Relaxed structures from a DFT study of the reaction H2* + I* → HI* + H* on Al-terminated θ-CuAl2(001) precovered with 6.8 I per nm²

They can include metastable forms and reference structures, such as a clean host or a free molecule. Learned potentials proposed many of the starting structures, and made any amorphous part.

A slab (Al64Cu24I10), relaxed in rev-vdW-DF2 with the first 48 atoms held:
98
Lattice="12.0884 0 0 0 12.0884 0 0 0 27.5" pbc="T T F"
Al 3.979 0.957 6
Al 10.023 0.957 6
Al 0.957 2.065 6
Al 7.001 2.065 6
Al 5.088 3.979 6
Al 11.132 3.979 6
Al 2.065 5.088 6
Al 8.11 5.088 6
Al 3.979 7.001 6
Al 10.023 7.001 6
Al 0.957 8.11 6
Al 7.001 8.11 6
Al 5.088 10.023 6
Al 11.132 10.023 6
Al 2.065 11.132 6
Al 8.11 11.132 6
Cu 0 0 7.218
Cu 6.044 0 7.218
Cu 3.022 3.022 7.218
Cu 9.066 3.022 7.218
Cu 0 6.044 7.218
Cu 6.044 6.044 7.218
Cu 3.022 9.066 7.218
Cu 9.066 9.066 7.218
Al 2.065 0.957 8.435
Al 8.11 0.957 8.435
Al 5.088 2.065 8.435
Al 11.132 2.065 8.435
Al 0.957 3.979 8.435
Al 7.001 3.979 8.435
Al 3.979 5.088 8.435
Al 10.023 5.088 8.435
Al 2.065 7.001 8.435
Al 8.11 7.001 8.435
Al 5.088 8.11 8.435
Al 11.132 8.11 8.435
Al 0.957 10.023 8.435
Al 7.001 10.023 8.435
Al 3.979 11.132 8.435
Al 10.023 11.132 8.435
Cu 0 0 9.653
Cu 6.044 0 9.653
Cu 3.022 3.022 9.653
Cu 9.066 3.022 9.653
Cu 0 6.044 9.653
Cu 6.044 6.044 9.653
Cu 3.022 9.066 9.653
Cu 9.066 9.066 9.653
Al 0.869 2.134 10.722
Al 6.958 2.103 10.689
Al 3.939 6.951 10.71
Al 10.009 6.977 10.805
Al 0.967 8.087 10.829
Al 5.146 9.95 10.774
Al 11.139 9.975 10.799
Al 8.171 11.207 10.781
Al 3.953 0.955 10.861
Al 5.091 3.975 10.864
Al 11.111 4.033 10.919
Al 2.078 5.055 10.94
Al 8.097 5.062 10.857
Al 7.007 8.08 10.889
Al 2.023 11.139 10.881
Al 10.016 1.022 10.955
Cu 6.009 0.032 12.092
Cu 3.073 2.994 12.124
Cu 6.03 6.01 12.102
Cu 3.025 9.025 12.068
Cu 9.059 9.067 12.117
Cu 11.96 12.047 12.147
Cu 9.148 3.104 12.245
Cu 0.072 6.044 12.192
Al 3.992 11.072 12.986
Al 1.803 1.155 13.114
Al 8.254 6.812 13.058
Al 0.92 9.918 13.122
Al 7.125 10.182 13.126
Al 7.668 1.472 13.209
Al 0.993 3.947 13.331
Al 3.9 5.03 13.329
Al 4.624 7.631 13.271
Al 11.048 7.974 13.314
Al 5.015 2.028 13.428
Al 6.972 4.1 13.414
Al 11.186 2.024 13.451
Al 10.248 5.029 13.509
Al 1.931 7.181 13.455
Al 10.315 10.703 13.515
I 5.885 8.945 15.242
I 2.347 11.45 15.169
I 8.339 11.922 15.175
I 2.466 4.141 15.614
I 6.785 5.056 15.843
I 10.417 8.989 15.8
I 11.435 1.392 16.011
I 5.133 1.461 16.01
I 10.714 5.104 16.036
I 2.011 7.836 15.996
